compound & system & functional & remark & a$_{iso}$(¹¹⁹Sn) [MHz] & axial component b of the tin-119 hyperfine tensor (A∥ = A$_{iso}$ + 2b) [MHz] \\
\hline
alpha-quartz SiO$_2$ & C$_\text{O}$-Sn$_\text{Si}$ associate, charge +1, spin 1/2, about C1 symmetry, nucleus: Sn with 2 O at 1.97 to 2.30 Å, part of the defect, 3.03 Å from the atom with the most spin & r2SCAN on HSE06 geometries & this charge is never the stable one; the isotropic part lacks core polarization & -44.6 & -43.4 \\